triclinic ScSeS in P1̄, #2; r2SCAN; elastic constant (C45) -3.9 GPa; elastic constant (C46) 3.7 GPa; elastic constant (C56) -2.7 GPa
rhombohedral SnAu₄Ag₂Ca in R3̄m, #166; r2SCAN (remark: elastically unstable); elastic constant (C11) 114 GPa; elastic constant (C12) 81.7 GPa; elastic constant (C13) 64.0 GPa; elastic constant (C33) 144 GPa; elastic constant (C44) -4.0 GPa; elastic constant (C14) -5.3 GPa